First-principles data

Within ωB97X-D3(BJ), the prereactive complex in the gas-phase abstraction reaction of WOCl4 with CH3 forming WOCl3 and CH3Cl (doublet) is found to have an entropy at 298 K and 1 bar relative to the separated reactants of -107.2 J/(mol K), a W-C distance (additional bond between the two reactants) of 2.92 Å, a W-C Mayer bond order (additional bond between the two reactants) of 0.30, a total Hirshfeld charge on the first reactant's atoms of -0.08 e and a net spin population on the first reactant's atoms of 0.17.